Computed values

DFT-HSE06 run on SiO2 on (110) silicon, added P atom (bonded to 3 O at 1.59 to 1.64 Å; 4.3 Å into the amorphous SiO2 from the interface) at a Si dangling bond (backed by three O) with P in place of the Si (charge 0; 4.3 Å into the amorphous SiO2 from the interface) in a stack (remark: one small model of the interface) finished: IAO partial charge on P in the ground state = 1.32 e